Calculated properties

compound & symmetry & case & functional & remark & result \\
\hline
Sr$_2$Ag$_7$Al$_3$ & P2/m, #10 & - & DFT-r2SCAN & - & CIE L* 84; colour parameter a* 4; color parameter b* 12; C* (CIELAB color) 13 \\
Sr$_2$Ag$_2$In$_3$ & C2/m, #12 & - & DFT-r2SCAN & - & bulk elastic modulus 44 GPa \\
Sc$_3$In & Pmmn, #59 & - & DFT-r2SCAN & - & mean net atomic charge of Sc from Bader analysis 0.80 e; mean net atomic charge of In from Bader analysis -2.39 e \\
Zr$_3$AlB$_4$ & Pmmm, #47 & - & DFT-r2SCAN & - & mean atoms-in-molecules (AIM) basin volume for Zr 13.1 Å^3; mean atoms-in-molecules (AIM) basin volume for Al 15.9 Å^3; mean atoms-in-molecules (AIM) basin volume for B 10.9 Å^3 \\
Li2Ba6Pb3(P4O13)2(P2O7)2 & P-1 & - & DFT-r2SCAN & - & hole effective mass at 3° from the b axis 3.8 m₀; valence-band hole effective mass at an angle of 4° to the reciprocal axis a* 11 m₀ \\
Sr$_2$Ir$_3$PtSn$_4$ & P$\bar{4}$m2, #115 & - & DFT-r2SCAN & - & mean net atomic charge of Sr from Bader analysis 1.44 e; mean net atomic charge of Ir from Bader analysis -1.33 e; mean net atomic charge of Pt from Bader analysis -1.00 e; mean net atomic charge of Sn from Bader analysis 0.53 e \\
Ag$_2$HgSI$_2$ & Cmc2$_1$, #36 & - & r2SCAN+rVV10 & - & V$_{zz}$(Ag) -4.48 ×10²¹ V/m²; Ag quadrupolar asymmetry parameter η$_Q$ 0.64; V$_{zz}$(S) -10.0 ×10²¹ V/m²; S quadrupolar asymmetry parameter η$_Q$ 0.55; absolute value of the nuclear quadrupole coupling constant of sulfur 16.8 MHz; highest S NQR frequency 8.81 MHz \\
Mg$_2$ZnWN$_4$ & I$\bar{4}$2m, #121 & - & DFT-r2SCAN & - & V$_{zz}$(Mg) -0.58 ×10²¹ V/m²; Mg quadrupolar asymmetry parameter η$_Q$ 0.00; absolute value of the nuclear quadrupole coupling constant of magnesium 2.78 MHz; highest Mg NQR frequency 0.834 MHz; V$_{zz}$(Zn) 3.10 ×10²¹ V/m²; Zn quadrupolar asymmetry parameter η$_Q$ 0.00 \\
ordered Sr$_{0.5}$Ca$_{0.5}$Sn$_3$ & R$\bar{3}$m, #166 & - & DFT-r2SCAN & - & strontium 4d density of states at the Fermi energy per eV per strontium atom 0.32; calcium 3d density of states at the Fermi energy per eV per calcium atom 0.24; tin 5s density of states at the Fermi energy per eV per tin atom 0.057; tin 5p density of states at the Fermi energy per eV per tin atom 0.37 \\
K$_2$Bi$_2$PaS$_6$ & C2/m, #12 & - & r2SCAN+rVV10 & - & net magnetization 0.09 μB per atom \\
MnPdS4 & Imma & - & DFT-r2SCAN & - & splitting between the top valence band and the next same-spin band 0.11 eV \\
BiTcO$_4$F & C2/m, #12 & - & DFT-r2SCAN & - & 2p orbital population per O atom (occupied states) 4.8; DOS-weighted average of E − E$_{VBM}$ over occupied O 2p states -4.50 eV; 2p orbital population per F atom (occupied states) 5.6; DOS-weighted average of E − E$_{VBM}$ over occupied F 2p states -4.77 eV \\
BaAu$_4$Al & C2/m, #12 & - & DFT-r2SCAN & - & interband imaginary permittivity ε″ at 3 eV 8.4; interband imaginary permittivity ε″ at 5 eV 4.8 \\
VMoAs$_4$ & Cm, #8 & - & DFT-r2SCAN & - & fractional change in magnetic moment per fractional change in volume 3.26; inverse volume compressibility 134 GPa \\
ZrRhCu & Cmcm, #63 & - & DFT-r2SCAN & - & zirconium 4d density of states at the Fermi energy per eV per zirconium atom 1.04; rhodium 4d density of states at the Fermi energy per eV per rhodium atom 0.26; copper 3d density of states at the Fermi energy per eV per copper atom 0.16 \\
cubic K$_2$Sn$_2$O$_3$ & - & - & DFT-r2SCAN & - & V$_{zz}$(K) 0.27 ×10²¹ V/m²; K quadrupolar asymmetry parameter η$_Q$ 0.00; absolute value of the nuclear quadrupole coupling constant of potassium 0.395 MHz; highest K NQR frequency 0.198 MHz; V$_{zz}$(Sn) -21.8 ×10²¹ V/m²; Sn quadrupolar asymmetry parameter η$_Q$ 0.00 \\
CoNi$_3$Ge$_4$ & Pm, #6 & - & DFT-r2SCAN & metallic, and in good metals electrons carry most of the heat & Pugh's ductility index (B/G) 2.10; longitudinal wave velocity 5.57 km/s; transverse sound velocity 3.01 km/s; average acoustic velocity 3.36 km/s; Debye temperature T$_D$ 423 K; κ$_L$,min 1.2 W m⁻¹ K⁻¹ \\
Y$_6$AlTe$_3$Se$_2$ & C2/m, #12 & - & r2SCAN+rVV10 & - & minimum Y–Al interatomic distance 2.86 Å; minimum Y–Se interatomic distance 2.88 Å; minimum Y–Te interatomic distance 3.09 Å \\
Ta$_2$W$_2$O$_{11}$ & R$\bar{3}$m, #166 & - & r2SCAN+rVV10 shifted to the HSE06 gap & - & index of refraction at 589 nm for light polarized perpendicular to the c-axis 2.05; c-axis refractive index at 589 nm 2.08 \\
Mg$_3$Cu$_7$Zn$_2$ & R$\bar{3}$m, #166 & - & DFT-r2SCAN & - & elastic stiffness constant C$_{11}$ 152 GPa; elastic stiffness constant C$_{12}$ 82.1 GPa; elastic stiffness constant C$_{13}$ 77.0 GPa; elastic stiffness constant C$_{33}$ 167 GPa; elastic stiffness constant C$_{44}$ 29.9 GPa; elastic stiffness constant C$_{14}$ 7.3 GPa \\
KBa$_2$O & Cmme, #67 & - & r2SCAN+rVV10 & - & mean atoms-in-molecules (AIM) basin volume for K 58.9 Å^3; mean atoms-in-molecules (AIM) basin volume for Ba 69.8 Å^3; mean atoms-in-molecules (AIM) basin volume for O 20.2 Å^3 \\
Ca3In4Sn & Cmcm & - & DFT-r2SCAN & - & mean atoms-in-molecules (AIM) basin volume for Ca 16.4 Å^3; mean atoms-in-molecules (AIM) basin volume for In 32.5 Å^3; mean atoms-in-molecules (AIM) basin volume for Sn 46.8 Å^3 \\
K$_2$AuBr$_2$Cl$_2$ & Fmmm, #69 & - & r2SCAN+rVV10 & - & mean atoms-in-molecules (AIM) basin volume for K 20.8 Å^3; mean atoms-in-molecules (AIM) basin volume for Au 27.6 Å^3; mean atoms-in-molecules (AIM) basin volume for Br 39.3 Å^3; mean atoms-in-molecules (AIM) basin volume for Cl 31.3 Å^3 \\
Li2CuPuCl8 & P-1 & - & r2SCAN+rVV10 & - & net magnetization 0.00 μB per atom \\
GdVO4 & P4/nbm & - & DFT-HSE06 & - & calculated min. direct gap 3.82 eV \\
TiTa$_2$Sn & P4/mmm, #123 & Mössbauer hyperfine parameters of 119Sn & DFT-r2SCAN & - & δ(Sn) relative to CaSnO$_3$ or SnO$_2$ 1.37 mm/s; Sn quadrupole splitting -0.16 mm/s; V$_{zz}$(Sn) 1.88 ×10²¹ V/m²; Sn quadrupolar asymmetry parameter η$_Q$ 0.00 \\
C$_4$H$_7$N$_3$O$_2$S & P2/c, #13 & - & r2SCAN with spin–orbit coupling & - & electronic band gap at the r2SCAN+SOC level 3.44 eV \\
La$_2$Ni$_4$ZnSn$_3$ & P$\bar{4}$m2, #115 & - & DFT-r2SCAN & - & ρ 7.90 g/cm³ \\
NaBaAs & P$\bar{6}$2m, #189 & - & r2SCAN+rVV10 & - & minimum Na–As interatomic distance 3.08 Å; minimum Ba–As interatomic distance 3.35 Å \\
C14H10N2O4PtS4 & P-1 & - & r2SCAN+rVV10 & - & bulk elastic modulus 24 GPa \\
Zr$_5$Bi$_4$ & I4/m, #87 & - & r2SCAN+rVV10 & - & N(E$_F$) including spin-orbit coupling 0.81 per eV per atom \\
AuGe$_3$Te$_4$ & Imm2, #44 & - & r2SCAN+rVV10 & - & formation energy per atom -0.01 eV per atom \\